Simulation summary

Crystal, Space group, Case, Method, Remark, Result
beta-GaS, P63/mmc, "gap: HSE06, wavelength: 589, thickness: 500", "r2SCAN+rVV10 with independent particles and HSE06's gap, where absorption reaches 1 per μm", "by direct transitions alone, 0.51 eV above the indirect gap", optical absorption edge taken at α = 1 μm⁻¹ 2.91 eV
cubic Ga3AlSb4, P-43m, -, HSE06 hybrid DFT, -, calculated E_g 1.06 eV